wurtzite cadmium telluride(10-10), 4.0 Å thick film by PW91 (remark: doubtful: it includes the strain energy of another functional's geometry) → surface formation energy 0.16 J/m^2
bismuth oxyselenide(1 0 1) in I4/mmm, 11.1 Å thick film by PET-MAD-S 1.6+D3(BJ) (machine-learned potential) → surface formation energy 0.69 J/m^2
HgCaSb(10-10) in P-62m, 6.9 Å thick film by DFT (PBEsol) → surface formation energy 0.53 J/m^2
TaNbC2 in P-6m2, (11-20) surface, 9.3 Å film by DFT (PBE) → surface formation energy 2.23 J/m^2
L10 FeNi in P4/mmm, (110) surface, 8.7 Å film by DFT (PBEsol) → surface formation energy 2.76 J/m^2
ZrGeO4 in Cmmm, (010) surface, 10.0 Å film by DFT (PBEsol) → surface formation energy 1.26 J/m^2
MnP-type WP in Pnma, (100) surface, 14.2 Å film by PET-OMat-S (machine-learned potential) → surface formation energy 2.14 J/m^2
ordered Sc0.6Ga0.4N(0 0 1) in C2/m, 9.8 Å thick film by PET-OMat-S (machine-learned potential) → surface formation energy 1.68 J/m^2
RuIr in R-3m, (10-11) surface, 4.7 Å film by DFT (PBE) → surface formation energy 2.67 J/m^2
cobalt antimony sulfide(0 0 1) in P213, 8.8 Å thick film by revPBE (remark: doubtful: it includes the strain energy of another functional's geometry) → surface formation energy 0.90 J/m^2
LaTiSi2 in Pmn21, (100) surface, 3.7 Å film by PET-MAD-S 1.6 (machine-learned potential) → surface formation energy 1.21 J/m^2
Cu2ScN2Cl(11-20) in P-6m2, 7.9 Å thick film by r2SCAN meta-GGA → surface formation energy 0.59 J/m^2
RuCePO(1 0 0) in P4/nmm, 4.0 Å thick film by DFT (PBEsol) → surface formation energy 1.63 J/m^2
AlB2-type yttrium diboride(11-20), 11.5 Å thick film by r2SCAN meta-GGA (remark: doubtful: it includes the strain energy of another functional's geometry) → surface formation energy 2.10 J/m^2
t-tellurium(0001), 21.8 Å thick film by r2SCAN+D4 (remark: doubtful: it includes the strain energy of another functional's geometry) → surface formation energy 0.55 J/m^2
InScO3(1 0 0) in C2/m, 11.5 Å thick film by DFT-LDA (remark: doubtful: it includes the strain energy of another functional's geometry) → surface formation energy 1.28 J/m^2
LiBC5 in Amm2, (010) surface, 11.5 Å film by DFT (PBE) → surface formation energy 3.18 J/m^2
α-tungsten trioxide(1 0 0) in P4/ncc, 7.9 Å thick film by vdW-DF-cx (remark: doubtful: it includes the strain energy of another functional's geometry) → surface formation energy 1.11 J/m^2
PdNi3 in Pmmm, (110) surface, 4.1 Å film by DFT-LDA (remark: doubtful: it includes the strain energy of another functional's geometry) → surface formation energy 2.44 J/m^2
delta′-NbN in P63/mmc, (11-20) surface, 7.5 Å film by r2SCAN meta-GGA → surface formation energy 2.85 J/m^2
MoTiGe2Si2(1 1 0) in F222, 8.4 Å thick film by r2SCAN meta-GGA (remark: doubtful: it includes the strain energy of another functional's geometry) → surface formation energy 2.00 J/m^2
AuKS(1 0 0) in Cmcm, 6.3 Å thick film by DFT (PBEsol) → surface formation energy 0.20 J/m^2
anti-CdI2-type tantalum hemicarbide(10-10), 8.0 Å thick film by DFT (PBE) (remark: doubtful: it includes the strain energy of another functional's geometry) → surface formation energy 3.71 J/m^2
NbTi(1 0 0) in Cmmm, 8.2 Å thick film by DFT (PBE) → surface formation energy 1.90 J/m^2
NiFeAs4(11-20) in R-3m, 8.2 Å thick film by rSCAN (remark: doubtful: it includes the strain energy of another functional's geometry) → surface formation energy 0.56 J/m^2
NiMg2(1 0 1) in I4/mcm, 7.9 Å thick film by MACE-MPA-0 (machine-learned potential) → surface formation energy 0.99 J/m^2
theta-TaN in P-6m2, (11-20) surface, 7.3 Å film by DFT (PBEsol) → surface formation energy 3.47 J/m^2
InAlSb2 in P3m1, (11-20) surface, 8.9 Å film by revPBE (remark: doubtful: it includes the strain energy of another functional's geometry) → surface formation energy 0.32 J/m^2
orthorhombic cesium lead bromide(0 1 0), 4.5 Å thick film by PET-OMat-S (machine-learned potential) → surface formation energy 0.09 J/m^2
AlAgRuTi(1 1 0) in F-43m, 4.4 Å thick film by PET-OMAD-S (machine-learned potential) → surface formation energy 1.55 J/m^2
HfSnGe2(11-20) in R3m, 8.7 Å thick film by r2SCAN meta-GGA (remark: doubtful: it includes the strain energy of another functional's geometry) → surface formation energy 0.01 J/m^2
Ga3AlAs4 in Cm, (010) surface, 8.1 Å film by SCAN (remark: doubtful: it includes the strain energy of another functional's geometry) → surface formation energy 0.65 J/m^2